Calculated properties

Crystal	Case	Method	Remark	Result
(Zn, Mo) co-doped layered hexagonal AlN with 25% Zn and 8.33% Mo on the cation sites, layers held flat	stress-free, one quasi-random Al32Zn12Mo4N48 cell	r²SCAN+rVV10	an electronic state is unsure	Q_Bader(Al), mean 2.52 e; Q_Bader(Mo), mean 2.18 e; Q_Bader(Zn), mean 1.17 e; Q_Bader(N), mean -2.15 e
interstitial C close to the interface of a nitrided SiO2 layer on 4H-SiC(11-20)	0.9 Å into the 4H-SiC from interface 2, bonded to 1 C + 2 Si at charge +2, bonded to 4 Si at charge -2	TASK	one site in one model; the defect moves or rebonds away from this site; not converged with the cell's size; the same calculation in HSE06 missed its lab check	(0/-2) charge transition level above the VBM of 4H-SiC 1.89 eV